Calculated properties

compound  space group  case  method  net spin magnetic moment per cell [Bohr magnetons]  highest spin magnetic moment among all atomic sites [Bohr magnetons]
SrRuOsO6  P312  S substituting for O, 16.7% S  PBEsol+SOC  0.000  0.000